Formula  Space group  Case  Method  Remark  Result
Al(CH₃)₃ adsorbed on Al-terminated Al₃Ti(110) precovered with 15.0 F per nm²  -  surface cell area 1.4 nm²  rev-vdW-DF2  the surface itself rearranges; the layer has a lower arrangement that the search missed; may include a further rebuilding of the surface  longest Al–C bond in the adsorbed species 1.99 Å
Al(CH₃CH(CH₂)CH₃)Br₂(ads) on Al-terminated ZrAl₃(110) in the D0₂₃ structure  -  -  rev-vdW-DF2  -  adsorption-induced change in zero-point energy -0.01 eV; Bader net charge Q_ads -1.11 e; work function change upon adsorption at one adsorbate per 1.47 nm² 0.24 eV; wavenumber of the stiffest harmonic adsorbate mode 2990 cm^-1
RhAl  Pm-3m  Mo migration by the vacancy mechanism, on Rh's site, paired with a vacancy of Rh  RPBE on r²SCAN geometries  not checked against measurements  binding energy of the solute–vacancy pair (positive values mean binding) -0.06 eV
the reaction SiH3N(CH3)2* → SiH2N(CH3)2* + H* on Si-terminated NiSi2(111) precovered with 5.2 CH2CHCH2 per nm²  -  1.15 nm² cell  RPBE//rev-vdW-DF2  the layer has a lower arrangement that the search missed; the surface itself rearranges; the search may have missed a lower arrangement of the layer; the barrier may be too low, as DFT didn't follow the whole path  transition-state energy relative to the gas-phase reactant 2.71 eV
BCl₃ on clean Re(0001)  -  molecular adsorption, coverage 0.95 nm⁻²  r²SCAN+rVV10  this method missed its lab check; at best metastable, as a reacted form is lower in r2SCAN+rVV10  adsorption energy, negative when adsorption is favourable -2.05 eV
monoclinic hafnium oxide  P2₁/c  pair made of Y incorporated on the Hf sublattice and F incorporated on the O sublattice, charge -1, spin 1/2, on the O site with 3 Hf at a mean 2.08 Å, about C1 symmetry, nucleus: Hf with 7 O at 2.04 to 2.26 Å, 5.65 Å from the atom with the most spin  r²SCAN on HSE06 geometries  hardly checked against measurements for such a metal; the orbital term is left out, and may be large; the isotropic part lacks core polarization  isotropic hyperfine coupling constant of ¹⁷⁷Hf 16.0 MHz; dipolar ¹⁷⁷Hf hyperfine coupling constant T (A∥ = a_iso + 2T) -0.43 MHz
h-boron nitride  -  pair made of Be incorporated on the B sublattice and Be incorporated on the B sublattice, at the measured lattice, charge -1, spin 1/2, about C2 symmetry, nucleus: N with 3 B at 1.43 to 1.47 Å, 2.44 Å from the atom with the most spin, mean of 2 alike  HSE06  -  isotropic hyperfine parameter A_iso of ¹⁴N 3.25 MHz; ¹⁴N anisotropic hyperfine constant b (A∥ = a + 2b) 1.96 MHz; Voronoi spin population of the atom 0.034 electrons; s-orbital spin population in the atom's PAW sphere 0.002 electrons; p-orbital spin population in the atom's PAW sphere 0.025 electrons
alpha-quartz SiO2  P3221  Zr on Si's site next to interstitial O, charge +1, spin 1/2, about C1 symmetry, nucleus: O with 1 Si at 1.61 Å and 1 Zr at 1.92 Å, 2.63 Å from the atom with the most spin  HSE06  -  isotropic ¹⁷O hyperfine constant A_iso -3.10 MHz; axial component of the ¹⁷O hyperfine tensor, (A∥ − A_iso)/2 -3.80 MHz; electric quadrupole interaction constant eQV_zz/h of O-17 -2.66 MHz; EFG asymmetry (Vxx − Vyy)/Vzz 0.15; Voronoi spin population of the atom 0.019 electrons; s-orbital spin population in the atom's PAW sphere 0.001 electrons
Si-H bond breaking of Si(GeH₃)₃-H, modeling SiGe, by HF together with H₃O⁺ in aqueous medium  -  reactants plus 3 explicit H2O, preformed etchant complex conc. 1 M, direct non-adduct route  LC-ωPBE-D3(BJ)/SMD//B3LYP-D4  this method missed its lab check  free energy of activation ΔG_act (25 °C, max. rise from reactants or any prior minimum) 111.8 kJ mol⁻¹; decadic logarithm of the Eyring–Polanyi rate per bond in s⁻¹ at 25 °C with the pre-formed etchant complex at 1 mol dm⁻³ -6.8
gaseous CoF2Cl  -  name: chlorodifluorocobalt  binary-encounter-Bethe (BEB) theory on G0W0 levels//ωB97X-D3(BJ)  not checked against measurements  k_ion (Maxwellian electrons, kBT = 2 eV) 5.7e-17 m³/s; k_ion (Maxwellian electrons, kBT = 3 eV) 7.2e-16 m³/s; k_ion (Maxwellian electrons, kBT = 5 eV) 6.5e-15 m³/s; k_ion (Maxwellian electrons, kBT = 10 eV) 4.3e-14 m³/s
α-Al₂O₃(0001) originally bare, then O → 2 F substitution at 0.7 per nm²  -  recoil ejection of AlF from the surface, Al at z_top − 1.63 Å (z_top = highest atom), AlF kicked as one unit along the outward normal, bonded to the surface via 2 Al-O and 1 Al-F, A = 1.37 nm², T = 0 K  r²SCAN molecular dynamics  not checked against measurements; the threshold for a recoil of one of its atoms alone could be quite different  threshold energy for recoil ejection 14.9 eV; ratio of threshold recoil energy to frozen-atom removal energy 1.39
gallium nitride  -  pair made of a Ga vacancy and Al incorporated on the Ga sublattice, charge -1, C1 symmetry, local vibrational mode: the 2nd highest of 5, in a phonon gap  HSE06 at r²SCAN's lattice  its lab check passed, but had no case like this  harm. freq. 458 cm^-1
amorphous In-Zn mixed oxide with a molar In-to-Zn ratio of 5:1  -  In atom (bonded to 5 O; 2.80 Å from the defect) at interstitial H (charge -1; as a hydroxyl; nearest metals In at 2.6 Å, In at 2.8 Å, In at 2.8 Å, In at 2.8 Å and In at 2.8 Å)  r2SCAN  such values missed their lab check, which had only other elements; a learned potential made the glass; it may ionize in a larger cell; metals trap two of the electrons, and in HSE06 such forms are almost never as stable as charge +1; includes a lasting rearrangement of the glass  ¹¹⁵In nuclear quadrupole coupling constant (C_Q) -248 MHz; electric-field-gradient (EFG) asymmetry η 0.83
adsorbate-free Cu (100) facet  -  F atom (bonded to C; one of 6 alike) of intact adsorbed hexafluoroacetylacetone (enol), θ = 0.99 nm⁻²  PBEsol ΔSCF on r²SCAN+rVV10 geometries  its lab check passed, but had no case like this  F 1s binding energy (referenced to the Fermi level, calibrated to one measured line) 687.17 eV
anatase TiO₂ (I41/amd) with Sb/(Sb+Ti) = 6.25% (1.8×10²¹ cm⁻³)  -  neutral dopants in a periodic supercell, undoped r2SCAN lattice parameters, without SOC  HSE06 on r²SCAN geometries  this method missed its lab check  optical effective mass for the same electron doping modeled by a rigid Fermi-level shift in the undoped host 1.01 m₀; ħω_p (unscreened, undoped host in the RBA, equal electron density) 1.58 eV
MoBr₄* on Si-terminated Mo₃Si(110) precovered with 8.9 Si*/nm²  -  surface cell area 1.35 nm²  rev-vdW-DF2  an adsorbed state may be short-lived  shortest Mo–Si bond length between adsorbate and surface 2.56 Å; shortest bond from adsorbate Mo to surface Mo 3.05 Å; shortest Br–Si bond length between adsorbate and surface 2.39 Å; longest Mo–Br bond in the adsorbed species 2.93 Å